transition-state theory on ωB97M-V//r2SCAN+rVV10 predicts that the reaction CHO2* + H2O → HCOOH + OH* at a full inhibitor layer of HCOOH (bound by HCOOH + OH* → CHO2* + H2O; 6.7 per nm²) on amorphous HfO<sub>2</sub> with 6.7×10¹⁴ OH/cm² (10 Pa gas pressure, 1.19 nm² cell) (remark: r2SCAN+rVV10 missed its lab check on layers' densities and losses; a higher saddle may lie on the way; an unconfirmed saddle; one patch of a glass that a learned potential made; the loss may only thin the layer; with estimated vibrations) has a log10 of the net rate per site in s⁻¹, ignoring competing reactions (150 °C) of -4.3, a log10 of the net rate per site in s⁻¹, ignoring competing reactions (250 °C) of -2.9, a log10 of the net rate per site in s⁻¹, ignoring competing reactions (350 °C) of -1.9 and a log10 of the net rate per site in s⁻¹, ignoring competing reactions (450 °C) of -1.1.
transition-state theory on optB88-vdW//r2SCAN+rVV10 predicts that the reaction Ru(tmm)(CO)3 → Ru(tmm)(CO)2* + CO* (Ru(tmm)(CO)3 = tricarbonyl(trimethylenemethane)ruthenium) at a full inhibitor layer of octylphosphonic acid (bound by OctPO3H2 → PC8H18O3* + ½ H2; 5.0 per nm²) on bare TiN(100) (1.78 nm² cell, gas at 10 Pa) (remark: not checked against measurements; from a constrained structure, not a true saddle; the final products' energy is unknown; with estimated vibrations) has a log10 of the net rate per site in s⁻¹, ignoring competing reactions (150 °C) of -61.3, a log10 of the net rate per site in s⁻¹, ignoring competing reactions (250 °C) of -50.0 and a log10 of the net rate per site in s⁻¹, ignoring competing reactions (350 °C) of -42.4.